Calculated properties

formula & system & theory & remark & shortest Sc(adsorbate)–Sc(surface) bond length [Å] & shortest Cl–Sc bond length between adsorbate and surface [Å] & scandium–chlorine bond length in the adsorbate [Å] \\
\hline
ScCl3 adsorbed on Al/Sc-terminated Al3Sc(111) precovered with 10.3 Sc per nm² & 1.16 nm² cell & rev-vdW-DF2 & it may split as it lands & 2.90 & 2.48 & 2.49 \\